Calculated properties

[LAK on r²SCAN geometries] In-Ga-Zn oxide (amorphous, 5:1:6 metal atomic ratio), Zn atom (bonded to 4 O at 1.93 to 2.01 Å), non-defective cell, melt-quench realization 7 (remark: such values missed their lab check; a learned potential made the glass): quadrupole coupling C_Q of ⁶⁷Zn = -10.5 MHz
[collision-limit rate theory on r²SCAN-D4//ωB97X-D3(BJ)] gas-phase proton-transfer reaction HfHI3 + H2 → HfH2I2 + HI (remark: the same calculation in ωB97M-V missed its lab check on rates; no saddle was found, and the real rate may be far lower): log10 of an upper bound on the rate constant in cm³ molecule⁻¹ s⁻¹ (100 °C, high-pressure limit) = -34.7, log10 of an upper bound on the rate constant in cm³ molecule⁻¹ s⁻¹ (200 °C, high-pressure limit) = -28.8, log10 of an upper bound on the rate constant in cm³ molecule⁻¹ s⁻¹ (300 °C, high-pressure limit) = -25.0, log10 of an upper bound on the rate constant in cm³ molecule⁻¹ s⁻¹ (400 °C, high-pressure limit) = -22.4
[optB88-vdW//rev-vdW-DF2] reaction Al(N(CH3)2)3* → Al(N(CH3)2)2* + N(CH3)2* on Al-terminated RuAl(100) precovered with 1.9 Me-amd per nm², 1.61 nm² cell, Me-amd: N,N'-dimethylacetamidinate (remark: the same calculation in rev-vdW-DF2 missed its lab check on clean surfaces' barriers): activation barrier from the adsorbed reactant = 0.81 eV, energy of the transition state relative to the gas-phase reactant = -2.04 eV, energy of the transition state less that on the clean surface, both relative to the gas = 0.23 eV
[r²SCAN on r²SCAN+rVV10 geometries] Al2O3 (amorphous, 7.2 surface F per nm²), surface F atom (bonded to Al; accepting an H bond from O; 0.3 Å above the adsorbate-free surface's top heavy atom) beside intact adsorbed H2O2, adsorbed at an areal density of 0.90/nm² (remark: one small patch, and a learned potential made the glass; the surface is metastable, as it has a lower form; a bond of the surface opens): Bader charge of F (ground state) = -0.85 e, Bader charge of F (with the core hole, counting its charge) = -0.01 e